Simulation summary

Task: estimate the r2SCAN meta-GGA result for B in a void on the film side of the a-Ti$_{0.50}$Si$_{0.50}$/Si interface (sample 1, site 3, coordinated by 1 Ti and 3 Si).
Answer: volume increase due to the dopant 1.66 Å3, energy left over after taking out the dopant atom 0.00045 eV and absolute residual ΔV after dopant removal 0.035 Å3

Q: What does r2SCAN meta-GGA give for the P-on-Ge substitutional defect in the amorphous Ti$_{0.62}$(Si,Ge)0.38 overlayer on Si$_{0.5}$Ge$_{0.5}$ (contact sample 1, site 7, neighbouring atoms: 8 Ti and 1 Si)?
A: The volume increase due to the dopant is -2.44 Å3, the energy left over after taking out the dopant atom is 0.00016 eV and the absolute residual ΔV after dopant removal is 0.11 Å3.

Q: What does r2SCAN meta-GGA give for the B_Ge substitutional defect with 3 Ti, 2 Ge and 1 Si nearest neighbors at site 2 in plane 1 of Si$_{0.5}$Ge$_{0.5}$/a-Ti$_{0.50}$(Si,Ge)0.50 interface sample 2?
A: The volume increase due to the dopant is -15.3 Å3, the energy left over after taking out the dopant atom is 0.0018 eV and the absolute residual ΔV after dopant removal is 0.74 Å3.